First-principles data

Formula & Space group & Case & Theory & Result & lab value \\
\hline
monoclinic KNaMg2Ge4O10F2 & C2/m, monoclinic & - & PBEsol & lowest ω_opt(Γ) (< 0 if imaginary) 58.28 1/cm; average ε_∞ 2.784; mean long-wavelength refractive index 1.669 & - \\
monoclinic N2S3O & Cc, monoclinic & - & HSE06+D3(BJ) & lowest ω_opt(Γ) (< 0 if imaginary) 61.19 1/cm & - \\
trigonal GaAl3N2As2 & P3m1, trigonal & - & HSE06 & lowest ω_opt(Γ) (< 0 if imaginary) 59.75 1/cm & - \\
monoclinic Li2ZnSnSe2Te2 & C2, monoclinic & using the Li2CdSnSe2Te2 cell parameters & r2SCAN & lowest ω_opt(Γ) (< 0 if imaginary) 60.93 1/cm & - \\
hcp Cd & - & - & r2SCAN & lowest ω_opt(Γ) (< 0 if imaginary) 35.73 1/cm; e-ph resistivity at 300 K (I ∥ ab) 10.04 μΩ cm; ρ_ph(300 K) along c 15.52 μΩ cm; electron-phonon coupling strength λ 0.665; electron MFP at 300 K 11.72 nm & resistivity 6.87 μΩ cm (single crystal, in the basal plane, 298 K), resistivity 7.79 μΩ cm (hexagonal, single crystal, along c, 273 K), electron–phonon coupling constant 0.38 (hcp) \\
BaSr3O4 & Pm-3m & at 4 GPa & PBEsol & lowest ω_opt(Γ) (< 0 if imaginary) 74.08 1/cm; mean κ_lat (T = 300 K) 5.589 W m-1 K-1; direction-averaged lattice contribution to the thermal conductivity at 300 K with every element isotopically pure 5.601 W m-1 K-1 & - \\
hexagonal Ni3In2Ge & P6/mmm, hexagonal & - & HSE06 & lowest ω_opt(Γ) (< 0 if imaginary) 32.64 1/cm & - \\
tetragonal HfZr3Ni2 & P4mm, tetragonal & - & PBEsol & lowest ω_opt(Γ) (< 0 if imaginary) 60.52 1/cm & - \\
cubic ZnLa3O & Pm-3m, cubic & - & vdW-DF2 & lowest ω_opt(Γ) (< 0 if imaginary) 83.23 1/cm & - \\
tetragonal TaRu5Si4 & P4/mmm, tetragonal & - & SevenNet-0 (machine-learned potential) & lowest ω_opt(Γ) (< 0 if imaginary) 47.65 1/cm & - \\
CuBr3 & R-3m & - & PET-OMAD-S (machine-learned potential) & lowest ω_opt(Γ) (< 0 if imaginary) 35.98 1/cm & - \\
tetragonal LaVO4 & I41/a, tetragonal & initialized in the C2/c phase & PET-OMAD-S (machine-learned potential) & lowest ω_opt(Γ) (< 0 if imaginary) 56.04 1/cm & - \\